PBEsol+DMFT predicts that CoAlGe in P4/nmm, #129 (under biaxial strain of +2% in the (110) plane, other dimensions fixed) has a theoretical bandgap energy of 0.00 eV.

HSE06 hybrid DFT gives TaTiW<sub>2</sub> in P2/m, #10 a theoretical bandgap energy of 0.00 eV.

TASK predicts that Be2SSe in I-42d (at 12 GPa) has a theoretical bandgap energy of 3.69 eV.

HSE06 hybrid DFT predicts that Be<sub>2</sub>HgZnTe<sub>4</sub> in P3m1, #156 has a theoretical bandgap energy of 1.53 eV.